Relaxed structures from a DFT study of interstitial N at the threading screw (c-type) dislocation in GaN (P63mc)

They can include metastable forms and reference structures, such as a clean host or a free molecule. Learned potentials proposed many of the starting structures, and made any amorphous part.

The defect in the dipole's cell (Ga336N337, charge -1), relaxed in r2SCAN:
673
Lattice="17.5781 -19.2567 2.5678 20.6375 19.2567 -2.5087 0 0 10.3674" pbc="T T T"
N 16.972 10.523 -1.351
N 15.382 13.285 -1.42
N 23.317 10.558 -1.298
N 24.894 13.328 -1.288
N 20.144 10.546 -1.247
N 18.546 13.306 -1.205
N 21.72 13.322 -1.166
N 20.103 16.085 -0.964
N 23.283 16.094 -0.995
Ga 13.753 8.689 -0.929
Ga 26.534 8.716 -0.87
Ga 15.349 11.442 -0.819
Ga 15.35 5.942 -0.663
Ga 24.943 5.973 -0.657
Ga 16.947 8.694 -0.691
Ga 23.339 8.721 -0.658
Ga 24.928 11.473 -0.725
Ga 20.143 8.711 -0.598
Ga 18.538 11.454 -0.63
Ga 21.733 11.467 -0.599
Ga 16.928 14.205 -0.598
Ga 18.55 5.957 -0.509
Ga 21.746 5.971 -0.504
Ga 20.121 14.213 -0.473
Ga 23.317 14.221 -0.512
N 4.243 3.237 -0.253
Ga 16.961 3.208 -0.327
Ga 20.156 3.22 -0.274
Ga 23.345 3.234 -0.333
Ga 18.493 16.961 -0.268
Ga 21.689 16.966 -0.235
Ga 12.197 0.46 0.021
Ga 15.39 0.466 -0.007
Ga 18.578 0.469 0.007
Ga 21.754 0.479 0.016
Ga 24.91 0.506 -0.007
N 32.88 3.38 0.01
N 30.688 1.136 0.062
N 7.49 3.224 0.057
N 9.259 0.386 0.235
Ga 2.623 2.286 0.228
Ga 23.394 -2.265 0.378
Ga 5.821 2.283 0.352
Ga 34.433 2.292 0.383
Ga 13.828 -2.281 0.486
N 9.051 5.941 0.497
N 31.229 6.017 0.515
Ga 26.574 -2.23 0.588
N 10.621 8.693 0.685
Ga 24.985 -5.02 0.771
N 8.945 -3.142 0.781
Ga 31.274 2.775 0.846
N 10.736 3.207 0.805
N 29.45 3.418 0.777
N 29.651 8.758 0.761
N 7.429 -5.922 0.928
Ga 12.244 -5.019 0.915
Ga 10.633 -2.242 0.942
Ga 9.047 2.381 0.87
Ga 7.391 5.026 0.869
Ga 32.919 5.138 0.884
N 12.222 5.935 0.965
N 28.008 6.049 0.959
N 13.795 8.686 1.027
N 31.354 -3.188 1.094
Ga 8.986 7.772 1.142
N 26.467 8.763 1.085
N 15.395 11.428 1.134
Ga 10.65 -7.767 1.154
Ga 28.148 -5.019 1.163
N 24.892 11.508 1.23
N 5.808 -3.163 1.317
N 15.375 5.912 1.294
N 24.898 5.963 1.298
N 16.968 8.677 1.263
N 23.313 8.724 1.296
N 18.556 11.458 1.323
Ga 29.74 -7.803 1.426
Ga 9.061 -4.982 1.37
N 13.802 3.131 1.435
N 26.477 3.187 1.364
Ga 10.583 5.018 1.386
Ga 29.65 5.169 1.397
N 18.556 5.927 1.446
N 20.141 8.702 1.355
N 21.725 11.48 1.355
N 16.978 14.221 1.355
N 23.305 14.256 1.443
Ga 7.478 -7.77 1.511
N 34.503 -3.177 1.484
Ga 29.705 -2.222 1.501
N 21.732 5.946 1.45
Ga 12.165 7.779 1.527
N 20.137 14.236 1.48
Ga 31.323 -5.049 1.645
N 16.976 3.16 1.63
N 23.333 3.184 1.624
Ga 28.093 7.853 1.578
Ga 13.759 10.528 1.629
N 7.156 -0.371 1.664
N 28.192 0.37 1.719
N 20.158 3.175 1.682
Ga 26.515 10.584 1.731
N 18.55 16.997 1.685
N 21.709 17.003 1.719
Ga 5.873 -5.03 1.789
N 1.002 -0.407 1.845
N 4.152 -0.39 1.804
N 32.817 -0.382 1.766
Ga 26.527 5.065 1.844
Ga 15.35 7.775 1.831
Ga 15.372 13.248 1.813
Ga 7.391 -2.253 1.891
N 36.024 -0.404 1.901
N 15.417 0.393 1.949
Ga 28.136 2.341 1.869
Ga 13.754 5.022 1.863
Ga 24.93 7.814 1.864
Ga 16.954 10.519 1.879
Ga 23.333 10.561 1.932
Ga 24.923 13.325 1.94
N 12.251 0.287 1.976
N 18.593 0.416 1.963
N 21.778 0.423 1.974
N 24.969 0.417 1.957
Ga 18.549 7.784 1.993
Ga 21.742 7.802 2.006
Ga 20.141 10.543 1.983
Ga 18.541 13.284 2.022
Ga 32.869 -2.288 2.099
N 29.406 -0.348 2.106
Ga 31.136 0.587 2.059
Ga 12.231 2.216 2.053
Ga 16.955 5.037 2.095
Ga 23.343 5.058 2.096
Ga 21.729 13.302 2.063
N 18.605 -16.023 2.248
Ga 4.239 -2.28 2.186
N 2.61 2.35 2.184
Ga 20.152 5.047 2.166
Ga 23.314 16.06 2.232
N 15.393 -16.02 2.307
N 17.022 -2.335 2.281
N 20.215 -2.327 2.261
N 23.42 -2.325 2.337
Ga 8.8 0.341 2.309
Ga 15.386 2.286 2.317
Ga 24.949 2.316 2.294
N 5.798 2.377 2.301
N 34.414 2.351 2.339
Ga 20.12 16.043 2.264
N 13.84 -2.359 2.437
Ga 18.571 2.297 2.398
Ga 21.761 2.307 2.4
N 17.007 -13.282 2.505
N 20.212 -13.286 2.509
N 18.62 -5.067 2.486
N 21.818 -5.065 2.529
N 18.613 -10.545 2.607
N 17.02 -7.801 2.633
N 20.217 -7.806 2.615
N 15.424 -5.074 2.589
N 26.657 -2.34 2.571
Ga 2.583 0.46 2.584
Ga 5.707 0.471 2.583
N 23.423 -13.295 2.688
N 13.829 -13.223 2.66
N 15.42 -10.525 2.69
N 21.817 -10.549 2.681
N 23.417 -7.805 2.748
N 25.016 -5.055 2.726
Ga 17.012 -0.452 2.701
Ga 20.192 -0.445 2.704
Ga 23.38 -0.432 2.729
Ga 26.577 -0.423 2.738
Ga 34.402 0.446 2.653
Ga 37.621 0.452 2.654
Ga 17.003 -16.972 2.796
N 13.819 -7.802 2.804
Ga 13.848 -0.458 2.755
N 8.961 2.267 2.826
N 31.193 2.444 2.752
N 7.419 5.054 2.823
N 32.849 5.093 2.837
N 25.017 -10.559 2.91
N 12.207 -10.51 2.926
N 12.235 -5.083 2.868
N 10.68 -2.419 2.902
N 26.606 -7.807 3.023
Ga 18.624 -3.198 2.979
Ga 21.814 -3.19 3.011
Ga 4.193 3.208 2.973
Ga 15.419 -14.217 3.128
Ga 18.605 -14.222 3.059
Ga 21.79 -14.224 3.145
N 10.611 -7.756 3.111
N 28.211 -5.061 3.122
Ga 15.449 -3.205 3.07
Ga 10.715 -0.533 3.107
N 9.031 7.757 3.1
Ga 17.02 -11.466 3.24
Ga 20.203 -11.467 3.239
Ga 17.035 -5.953 3.207
Ga 20.216 -5.95 3.18
Ga 25.019 -3.167 3.173
Ga 15.44 -8.702 3.349
Ga 18.618 -8.709 3.258
Ga 21.801 -8.709 3.319
Ga 23.399 -5.944 3.302
N 9.009 -4.984 3.331
Ga 7.372 3.174 3.269
Ga 32.859 3.194 3.28
N 10.627 4.964 3.348
N 29.627 5.088 3.345
Ga 23.384 -11.473 3.398
Ga 13.846 -11.426 3.402
N 29.788 -7.811 3.383
Ga 13.857 -5.964 3.391
Ga 12.304 -3.234 3.369
Ga 24.978 -8.716 3.528
N 7.43 -7.741 3.469
N 29.962 -2.449 3.468
N 12.207 7.741 3.485
N 28.065 7.818 3.536
Ga 12.243 -8.685 3.583
Ga 26.568 -5.952 3.586
N 31.424 -5.1 3.593
N 13.796 10.513 3.584
Ga 10.653 -11.428 3.708
Ga 10.656 -5.923 3.736
N 5.841 -4.975 3.747
Ga 28.221 -3.213 3.677
Ga 8.978 5.917 3.721
Ga 31.293 5.966 3.745
N 26.486 10.575 3.687
N 7.426 -2.169 3.85
N 27.969 2.266 3.819
N 13.8 4.979 3.821
N 26.472 5.052 3.803
N 15.382 7.753 3.786
N 24.9 7.806 3.82
N 16.974 10.52 3.832
N 15.389 13.277 3.764
Ga 9.063 -8.676 3.92
Ga 28.153 -8.721 3.854
Ga 29.647 3.227 3.908
N 18.56 7.771 3.947
Ga 10.574 8.688 3.912
N 20.145 10.543 3.936
N 23.315 10.562 3.886
N 24.893 13.333 3.896
Ga 29.755 -5.972 4.004
Ga 9.077 -3.16 3.985
N 33 -2.248 4.041
N 12.243 2.175 3.997
Ga 10.565 3.133 3.998
N 16.973 5.006 4.05
N 23.314 5.037 4.05
N 21.732 7.79 3.959
Ga 29.704 8.731 3.99
N 18.555 13.297 3.976
N 21.722 13.321 4.018
N 4.25 -2.232 4.141
Ga 29.836 -0.608 4.11
N 20.148 5.022 4.119
Ga 7.475 -5.921 4.155
N 24.886 2.282 4.248
Ga 12.156 5.923 4.192
Ga 28.112 5.988 4.214
N 20.115 16.08 4.221
N 23.288 16.094 4.189
Ga 31.414 -3.306 4.343
N 15.388 2.245 4.271
Ga 13.754 8.688 4.255
Ga 26.522 8.737 4.32
N 18.566 2.262 4.353
N 21.737 2.273 4.355
Ga 15.351 11.438 4.365
Ga 5.89 -3.173 4.542
N 2.637 0.5 4.536
N 5.843 0.533 4.516
Ga 15.349 5.942 4.52
Ga 24.932 5.985 4.527
Ga 16.947 8.692 4.492
Ga 23.334 8.725 4.526
Ga 24.924 11.48 4.46
N 34.498 0.495 4.606
N 37.667 0.493 4.607
Ga 26.525 3.25 4.593
Ga 20.142 8.71 4.586
Ga 18.541 11.449 4.553
Ga 21.732 11.467 4.585
Ga 16.94 14.192 4.58
Ga 34.519 -3.223 4.704
N 13.779 -0.506 4.711
N 16.982 -0.49 4.656
N 20.165 -0.483 4.658
N 23.322 -0.482 4.683
N 26.408 -0.494 4.698
N 31.309 0.488 4.708
Ga 13.747 3.195 4.658
Ga 18.549 5.956 4.675
Ga 21.742 5.972 4.68
Ga 20.125 14.21 4.711
Ga 23.317 14.223 4.672
N 16.991 -16.916 4.753
N 18.605 -3.225 4.934
Ga 7.5 -0.404 4.903
Ga 28.031 0.487 4.914
N 4.244 3.236 4.93
Ga 16.96 3.209 4.857
Ga 20.154 3.22 4.911
Ga 23.338 3.238 4.852
Ga 18.51 16.955 4.916
Ga 21.696 16.965 4.949
N 18.6 -14.176 5.013
N 15.397 -3.227 5.027
N 21.809 -3.225 4.967
Ga 32.867 -0.465 5.01
Ga 4.248 -0.449 5.036
N 15.4 -14.177 5.084
N 21.797 -14.171 5.098
N 20.215 -5.965 5.135
N 25.019 -3.226 5.136
Ga 1.044 -0.46 5.072
Ga 36.069 -0.47 5.119
N 10.463 -0.404 5.088
N 17.006 -11.44 5.194
N 20.208 -11.441 5.192
N 18.612 -8.702 5.211
N 17.01 -5.962 5.161
Ga 12.198 0.461 5.205
Ga 15.389 0.466 5.177
Ga 18.576 0.469 5.191
Ga 21.75 0.48 5.201
Ga 24.897 0.509 5.18
N 7.491 3.223 5.24
N 32.83 3.235 5.219
N 15.409 -8.695 5.303
N 21.815 -8.709 5.273
N 13.799 -5.954 5.347
N 23.42 -5.97 5.259
N 12.168 -3.2 5.333
N 23.408 -11.457 5.352
N 13.808 -11.427 5.357
N 9.259 0.387 5.418
Ga 2.624 2.286 5.411
Ga 15.394 -16.063 5.526
Ga 18.588 -16.054 5.475
N 12.202 -8.686 5.54
N 25.013 -8.731 5.484
N 26.614 -5.98 5.543
Ga 17.014 -2.282 5.51
Ga 20.203 -2.279 5.489
Ga 5.821 2.282 5.535
N 28.233 -3.211 5.628
Ga 23.392 -2.266 5.56
Ga 34.459 2.265 5.565
Ga 17.006 -13.303 5.733
Ga 20.189 -13.299 5.738
N 10.611 -11.44 5.665
N 10.591 -5.924 5.696
Ga 18.617 -5.032 5.716
Ga 13.828 -2.28 5.67
N 9.05 5.938 5.68
N 31.236 5.971 5.698
Ga 18.608 -10.544 5.837
N 28.199 -8.742 5.811
Ga 20.208 -7.788 5.845
Ga 15.431 -5.033 5.82
Ga 21.804 -5.03 5.758
Ga 26.567 -2.242 5.782
Ga 31.275 2.193 5.806
Ga 13.834 -13.291 5.901
Ga 23.373 -13.309 5.914
Ga 15.428 -10.538 5.924
Ga 21.793 -10.547 5.91
N 9.021 -8.685 5.876
Ga 17.023 -7.786 5.865
N 29.607 3.199 5.86
N 10.619 8.685 5.868
N 29.662 8.735 5.945
Ga 13.837 -7.782 6.036
Ga 23.392 -7.791 5.977
N 29.797 -5.974 5.961
Ga 24.984 -5.023 5.953
N 8.946 -3.14 5.965
N 10.737 3.205 5.988
Ga 24.977 -10.564 6.136
N 7.428 -5.917 6.112
Ga 12.245 -5.017 6.1
Ga 10.633 -2.241 6.126
Ga 9.047 2.38 6.054
Ga 7.39 5.024 6.053
Ga 32.877 5.023 6.054
N 12.223 5.932 6.149
Ga 12.241 -10.531 6.157
Ga 26.566 -7.799 6.248
N 28.087 5.956 6.167
N 13.796 8.679 6.211
Ga 10.652 -7.761 6.34
Ga 28.146 -5.033 6.339
N 31.408 -3.202 6.268
Ga 8.984 7.767 6.326
N 26.494 8.729 6.275
N 15.398 11.413 6.317
N 16.971 8.671 6.447
N 24.902 11.496 6.415
N 5.809 -3.161 6.501
N 15.377 5.909 6.478
N 24.918 5.948 6.483
N 20.147 8.697 6.54
N 23.322 8.716 6.481
N 18.561 11.449 6.507
N 21.73 11.476 6.539
N 16.986 14.195 6.535
Ga 29.743 -7.804 6.609
Ga 9.062 -4.979 6.555
Ga 29.721 -2.277 6.617
N 13.803 3.129 6.619
N 26.524 3.16 6.554
Ga 10.582 5.016 6.569
Ga 29.733 4.981 6.563
N 18.56 5.923 6.63
N 21.741 5.941 6.635
N 23.308 14.252 6.627
Ga 7.477 -7.764 6.696
N 34.539 -3.198 6.659
Ga 12.165 7.775 6.71
N 20.138 14.234 6.665
Ga 31.334 -5.053 6.833
N 7.159 -0.37 6.848
N 16.978 3.159 6.814
N 23.348 3.177 6.809
Ga 28.125 7.794 6.761
Ga 13.759 10.52 6.813
N 28.229 0.336 6.894
N 20.164 3.173 6.867
Ga 26.526 10.563 6.914
N 18.538 16.994 6.873
N 21.707 17.002 6.904
Ga 5.873 -5.028 6.973
N 1.017 -0.409 7.028
N 4.158 -0.39 6.987
N 32.915 -0.425 7.001
Ga 13.755 5.02 7.047
Ga 26.549 5.04 7.03
Ga 15.352 7.772 7.015
Ga 24.941 7.802 7.049
Ga 15.376 13.231 6.996
Ga 7.393 -2.251 7.075
N 36.066 -0.413 7.081
N 15.417 0.391 7.133
N 18.595 0.415 7.147
N 24.987 0.404 7.143
Ga 28.179 2.286 7.057
Ga 16.957 10.512 7.063
Ga 23.338 10.555 7.116
Ga 24.927 13.318 7.123
N 29.491 -0.372 7.211
N 12.252 0.285 7.16
N 21.783 0.421 7.158
Ga 12.232 2.215 7.237
Ga 18.553 7.781 7.178
Ga 21.748 7.797 7.19
Ga 20.146 10.537 7.167
Ga 18.548 13.272 7.208
Ga 21.732 13.3 7.247
Ga 32.917 -2.326 7.269
Ga 16.957 5.035 7.279
Ga 20.157 5.045 7.35
Ga 23.353 5.052 7.281
N 18.607 -16.023 7.43
Ga 4.242 -2.279 7.37
N 20.213 -2.327 7.445
N 2.615 2.35 7.368
Ga 20.116 16.043 7.448
Ga 23.313 16.058 7.416
N 15.399 -16.023 7.484
N 17.021 -2.337 7.465
N 23.414 -2.328 7.519
Ga 8.803 0.342 7.493
Ga 15.387 2.284 7.501
Ga 24.966 2.305 7.478
N 34.453 2.344 7.525
N 5.801 2.378 7.485
N 13.839 -2.361 7.621
Ga 18.575 2.297 7.582
Ga 21.768 2.305 7.585
N 17.002 -13.286 7.688
N 20.21 -13.287 7.692
N 18.617 -5.069 7.67
N 21.813 -5.067 7.713
Ga 31.326 0.431 7.718
N 18.609 -10.547 7.791
N 17.014 -7.808 7.818
N 20.214 -7.808 7.799
N 15.422 -5.077 7.773
N 26.642 -2.358 7.76
Ga 34.468 0.439 7.836
Ga 2.591 0.461 7.768
Ga 5.71 0.472 7.767
Ga 37.643 0.452 7.836
N 31.274 2.315 7.817
N 13.799 -13.277 7.853
N 23.421 -13.298 7.871
N 21.814 -10.552 7.864
N 15.408 -10.543 7.876
N 23.412 -7.81 7.932
N 25.006 -5.065 7.909
Ga 13.848 -0.459 7.939
Ga 17.012 -0.453 7.885
Ga 20.194 -0.446 7.888
Ga 23.387 -0.436 7.914
Ga 26.596 -0.434 7.948
Ga 17.008 -16.974 7.977
N 13.815 -7.809 7.989
N 8.962 2.268 8.011
N 7.42 5.054 8.007
N 32.851 5.078 8.001
N 25.012 -10.568 8.092
N 12.202 -10.529 8.112
N 12.234 -5.087 8.052
N 10.679 -2.421 8.086
Ga 18.603 -14.223 8.242
N 26.593 -7.833 8.204
Ga 18.622 -3.2 8.163
Ga 21.809 -3.191 8.195
Ga 4.196 3.209 8.157
Ga 15.416 -14.227 8.314
Ga 21.788 -14.226 8.328
N 10.611 -7.765 8.296
N 28.178 -5.135 8.294
Ga 15.448 -3.208 8.255
Ga 10.716 -0.535 8.292
N 9.03 7.756 8.284
Ga 17.016 -11.47 8.425
Ga 20.2 -11.469 8.422
Ga 18.615 -8.712 8.442
Ga 17.032 -5.957 8.391
Ga 20.212 -5.952 8.364
Ga 25.001 -3.177 8.36
Ga 32.855 3.184 8.405
Ga 15.433 -8.714 8.533
Ga 21.797 -8.712 8.503
Ga 23.39 -5.949 8.486
N 9.01 -4.988 8.515
N 29.894 -2.667 8.529
Ga 7.373 3.174 8.453
N 29.668 4.927 8.527
N 10.628 4.964 8.531
Ga 13.83 -11.463 8.584
Ga 23.38 -11.477 8.582
N 29.786 -7.829 8.565
Ga 13.855 -5.97 8.575
Ga 12.303 -3.237 8.553
Ga 24.968 -8.73 8.713
N 7.435 -7.751 8.653
N 12.206 7.742 8.669
N 28.082 7.773 8.715
Ga 12.24 -8.701 8.768
Ga 26.54 -5.989 8.774
N 31.424 -5.139 8.781
Ga 28.15 -3.311 8.847
N 13.794 10.514 8.769
Ga 10.653 -11.472 8.894
Ga 10.655 -5.93 8.92
N 5.843 -4.979 8.931
Ga 8.978 5.917 8.905
Ga 31.279 5.921 8.916
N 26.493 10.559 8.869
Ga 28.149 -8.731 9.037
N 7.425 -2.171 9.034
N 27.986 2.201 9.019
N 13.8 4.979 9.005
N 26.481 5.021 8.983
N 15.382 7.754 8.97
N 24.906 7.794 9.003
Ga 9.065 -8.694 9.103
N 18.561 7.772 9.131
N 21.734 7.789 9.143
Ga 10.574 8.688 9.096
Ga 29.746 -5.995 9.186
Ga 9.076 -3.163 9.169
N 32.993 -2.34 9.218
Ga 29.632 -0.923 9.176
N 12.244 2.174 9.181
Ga 29.723 3.003 9.202
Ga 10.565 3.132 9.181
N 16.974 5.006 9.233
N 23.319 5.034 9.233
Ga 29.704 8.715 9.171
Ga 7.477 -5.929 9.339
N 4.249 -2.233 9.325
N 20.15 5.022 9.303
N 24.891 2.275 9.427
Ga 12.156 5.924 9.376
Ga 28.144 5.922 9.372
Ga 31.378 -3.347 9.526
N 15.388 2.244 9.454
N 18.567 2.262 9.536
N 21.74 2.272 9.538
N 31.268 0.069 9.641
Ga 5.889 -3.175 9.725
N 2.634 0.5 9.721
N 5.841 0.532 9.7
N 16.983 -0.49 9.84
N 20.167 -0.483 9.842
N 34.475 0.5 9.793
N 37.659 0.493 9.793
Ga 13.747 3.195 9.842
Ga 26.543 3.226 9.776
N 17.004 -16.915 9.936
Ga 34.526 -3.264 9.894
N 13.779 -0.507 9.895
N 23.328 -0.482 9.866
N 26.435 -0.48 9.899
N 18.605 -3.225 10.118
Ga 7.499 -0.405 10.087
Ga 28.123 0.485 10.124
N 18.603 -14.174 10.197
N 15.396 -3.228 10.211
N 21.81 -3.225 10.152
Ga 32.938 -0.591 10.177
Ga 4.246 -0.45 10.221
N 15.406 -14.177 10.27
N 21.798 -14.17 10.282
N 17.009 -5.962 10.345
N 20.216 -5.964 10.319
N 25.02 -3.225 10.32
Ga 1.04 -0.46 10.257
Ga 36.063 -0.466 10.311
N 10.462 -0.405 10.273
N 17.007 -11.439 10.378
N 20.208 -11.44 10.376
N 18.612 -8.702 10.395
N 23.421 -5.97 10.443
N 23.409 -11.456 10.536
N 13.807 -11.433 10.536
N 15.408 -8.697 10.486
N 21.815 -8.708 10.457
N 13.798 -5.957 10.531
N 12.168 -3.201 10.517
Ga 15.41 -16.06 10.715
Ga 18.594 -16.052 10.659
N 12.2 -8.696 10.724
N 25.013 -8.731 10.67
N 26.612 -5.98 10.733
Ga 17.014 -2.283 10.693
Ga 20.204 -2.278 10.673
N 28.233 -3.209 10.812
Ga 17.01 -13.301 10.917
Ga 20.191 -13.298 10.922
N 10.608 -11.47 10.851
N 10.591 -5.929 10.88
Ga 18.617 -5.032 10.899
Ga 21.804 -5.029 10.942
Ga 18.608 -10.543 11.021
N 28.197 -8.743 10.995
Ga 17.022 -7.786 11.048
Ga 20.208 -7.787 11.029
Ga 15.43 -5.034 11.003
Ga 13.828 -13.297 11.07
Ga 23.374 -13.308 11.098
Ga 15.425 -10.54 11.104
Ga 21.793 -10.546 11.094
N 9.021 -8.698 11.059
N 29.788 -5.976 11.144
Ga 13.834 -7.787 11.218
Ga 23.393 -7.79 11.161
Ga 24.978 -10.563 11.321
Ga 12.236 -10.545 11.337
Ga 26.567 -7.797 11.435
